Calculations on YSc₂In₂N₅ (Immm) ((001) plane strained biaxially by +1.6%) with PBE yield an electron band mass of 0.15 mₑ.

With LAK, we obtain for ordered Ba₀.₅Sr₀.₅HfO₃ (P4/mmm) an electron band mass of 0.48 mₑ.

With PBE, we obtain for ordered W₀.₅Mo₀.₅O₃ (Pmm2) ((010) plane strained biaxially by +1%) (remark: doubtful: the gap is so narrow that the bands may be inverted) an electron band mass of 0.23 mₑ.

With PBEsol, we obtain for LaCuS2 (P21/c) (at 16 GPa) an electron band mass of 0.38 mₑ.

With WC, we obtain for a freestanding sheet of SnO (tin monoxide) (uniaxial strain εyy = +4%, y in-plane and ⊥ shortest lattice vector) an electron band mass of 0.44 mₑ.

Calculations on ordered Zr₀.₅Ti₀.₅O₂ (P-4m2) (at a pressure of 10 GPa) with PBE (remark: doubtful) yield an electron band mass of 0.98 mₑ.

Calculations on ordered Ba₀.₅Sr₀.₅TiO₃ (I4mm) (+3% strain applied along the [100] axis) with GLLB-SC yield an electron band mass of 0.80 mₑ.

Calculations on MgO (magnesium oxide) (P6₃mc) (lattice fixed to that of ZnO) with PBE+D4 yield an electron band mass of 0.34 mₑ.

Calculations on ordered In₀.₅Ga₀.₅S (R3m) ((0001) plane strained biaxially by -2%) with LDA yield an electron band mass of 0.16 mₑ.

With PBEsol, we obtain for Ag₂GeS₃ (Cc) (remark: doubtful: the gap is so narrow that the bands may be inverted) an electron band mass of 0.08 mₑ.

Calculations on ordered Hg₀.₅Zn₀.₅S (P2) (+2.4% strain applied along the [001] axis) with r2SCAN yield an electron band mass of 0.14 mₑ.

With PBEsol, we obtain for GaY₂N₃ (P3m1) an electron band mass of 0.20 mₑ.

With revPBE, we obtain for baddeleyite-type titanium dioxide ((010) plane strained biaxially by -1.5%) an electron band mass of 1.47 mₑ. In experiments on unstrained TiO2 (anatase, I41/amd), the electron mass is 1 m_e (smallest effective mass, slightly oxygen-deficient).

Calculations on ordered Cd₀.₅Mg₀.₅S₀.₅Se₀.₅ (P3m1) with PBE yield an electron band mass of 0.16 mₑ.

Calculations on ordered Ga₀.₅Al₀.₅N (P3m1) ((0001) plane strained biaxially by +2.4%) with revPBE+D3(BJ) yield an electron band mass of 0.23 mₑ.

Calculations on cubic perovskite sodium tantalate (at a pressure of 4 GPa) with LDA (remark: doubtful) yield an electron band mass of 0.38 mₑ.